Simulation summary

crystal; symmetry; functional; occupation n_4d per Y atom; centroid of the occupied Y 4d PDOS (EF = 0) [eV]; occupation n_4s per Ga atom; centroid of the occupied Ga 4s PDOS (EF = 0) [eV]; occupation n_4p per Ga atom; centroid of the occupied Ga 4p PDOS (EF = 0) [eV]
Ga3Y10Si3; P-62m; r2SCAN; 1.9; -1.58; 1.2; -5.94; 2.6; -1.25